Simulation summary

Q: What does HISS give for the (100) surface of Fe5Ir [Cmmm] (8.1 Å film)?
A: The calculated band-gap energy is 0.00 eV.

Q: What does HSE12s give for an atomically thin sheet of Br1 Rh1 Te1 [P21/m, No. 11] (4L)?
A: The calculated band-gap energy is 1.09 eV.

Q: What does HSE06 give for As1 Ca1 Cu1 [I41md, No. 109]?
A: The calculated band-gap energy is 0.00 eV.

Task: estimate the HSE06 result for ordered ZrNi2In0.5Ga0.5(10-10) [P-3m1, No. 164] (7.2 Å slab).
Answer: calculated band-gap energy 0.00 eV

Task: estimate the HSE06 result for the (010) surface of HgZn3STe3 [Amm2] (21.2 Å film).
Answer: calculated band-gap energy 0.97 eV

Q: What does vdW-DF3-opt1 give for C1 La2 Se1 [R-3m, No. 166]?
A: The calculated band-gap energy is 0.00 eV.

Task: estimate the r²SCAN result for Al4 Cu1 Pd1 Y2(010) [Amm2, No. 38] (10.6 Å slab).
Answer: calculated band-gap energy 0.00 eV

Task: estimate the HSE03 result for CoRh2Se4 [Fd-3m].
Answer: calculated band-gap energy 0.00 eV

Q: What does HSE06 give for Cu2 Si2 Zr1(100) [I4/mmm, No. 139] (11.2 Å slab)?
A: The calculated band-gap energy is 0.00 eV.

Q: What does WC give for Au2 In1 Sr1(10-10) [P63/mmc, No. 194] (8.3 Å slab)?
A: The calculated band-gap energy is 0.00 eV.

Task: estimate the HISS result for Al2 La1 Y4 [R-3m, No. 166].
Answer: calculated band-gap energy 0.00 eV

Q: What does vdW-DF2 give for La2 O2 Sn3 Y4(101) [I4/mmm, No. 139] (4.6 Å slab)?
A: The calculated band-gap energy is 0.00 eV.

Q: What does BLYP give for La1 O8 Sc1 Ta2 [P2, No. 3]?
A: The calculated band-gap energy is 3.95 eV.

Task: estimate the HSE06 result for Ba2 Bi2 Zn1(100) [Cmc21, No. 36] (9.7 Å slab).
Answer: calculated band-gap energy 0.76 eV

Task: estimate the HSE06 result for the (10-10) surface of InTeS2 [R-3m] (10.9 Å film).
Answer: calculated band-gap energy 0.00 eV

Task: estimate the r²SCAN result for the (311) surface of Mn3Ge [Pm-3m] (5.4 Å film).
Answer: calculated band-gap energy 0.00 eV
When bulk Mn3Ge (phase not stated) is measured, the band gap is 0 eV (a metal, no gap).